hexagonal ScInSe2 [P63/mmc, hexagonal] / DFT-r2SCAN / mean atomic volume 25.4 A^3/atom
rhombohedral In2Ga2N3Sb [R3m, rhombohedral], at 8 GPa / DFT-r2SCAN / dilatation ΔV/V -6.495 %
tetragonal In2GaF5 [I4mm, tetragonal], uniaxial [110] strain of +2%, laterally clamped / r2SCAN+rVV10 / mean nearest-neighbour distance 2.018 Å / distance from gallium to the closest atom in its first coordination shell 1.791 Å / first-shell Ga bond distance (max.) 1.873 Å
tetragonal Ti2CoAl8 [P4/mmm, tetragonal], keeping the Zr2CoAl8 lattice / DFT-r2SCAN / mean nearest-neighbour distance 2.676 Å / avg. NN distance at the Ti site (12 neighbors) 2.883 Å
Mg3Mn3Se4Te2 [P3m1], +3% biaxial strain in the (0001) plane / DFT-HSE06 (remark: not the ground state) / highest spin magnetic moment among all atomic sites 4.629 Bohr magnetons / ΔE vs. the undeformed cell 12.20 meV atom⁻¹ / mean in-plane stress σ_∥ (positive = tensile) 2.232 GPa
AcZn2VN4 [I-42m], +2% uniaxial strain along [001] / r2SCAN+rVV10+SOC / ΔE vs. the undeformed cell 1.305 meV atom⁻¹ / σ (uniaxial, tension positive) 1.542 GPa
orthorhombic NbTiC2 [Pmmn, orthorhombic], keeping the ZrTiC2 lattice / DFT-HSE06 / N(E) within ~0.2 eV of E_F 0.275 states/eV per atom
monoclinic Zn2HgAsI3 [Pm, monoclinic] / DFT-PBEsol / formation energy -0.46 eV/atom
monoclinic ZrPt2S2Se4 [Cm, monoclinic] / r2SCAN+D3(BJ) / length of lattice vector a 18.36 Å / lattice parameter b 3.681 Å / length of lattice vector c 5.826 Å / mass density 7.270 g/cm^3 / mean nearest-neighbour distance 2.482 Å / lattice parameter β (conventional cell) 91.17 deg
ScMg2 [Cmcm] / DFT-HSE06 / N(E) within ~0.2 eV of E_F 0.526 states/eV per atom
tetragonal ordered Sn0.5Si0.5P [I-42d, tetragonal], keeping the ZnSiP2 lattice / DFT (LDA) / N(E) within ~0.2 eV of E_F 0.566 states/eV per atom
tetragonal KRb2BP2 [I4/mmm, tetragonal] / DFT-PBEsol / formation energy -0.20 eV/atom
rhombohedral Ag4CdN2 [R-3m, rhombohedral] / DFT (LDA) / theoretical VBM–CBM gap 0.00 eV
NbMoS3Se [P3m1] / r2SCAN+D3(BJ) / theoretical VBM–CBM gap 0.00 eV
rhombohedral In3Ga2AsBi4 [R3m, rhombohedral] / DFT-r2SCAN / formation energy -0.09 eV/atom
tetragonal ordered Mg0.25Cd0.25Zn0.5S [I-42m, tetragonal] / MACE-MPA-0+D3(BJ) (machine-learned potential) / bulk modulus K 69 GPa